Calculated properties

formula  symmetry  method  result
CaCu2NiV2O8(OH)2  P21  r²SCAN  formation energy -1.88 eV/atom
half-Heusler MnNiSb  -  r²SCAN  formation energy -0.38 eV/atom
KTl3Te2SeS  P2_1  HSE  computed least direct gap 1.45 eV
(111)-oriented intermetallic PdIn surface  Pm-3m  GGA-PBEsol  surface energy 1.10 J/m2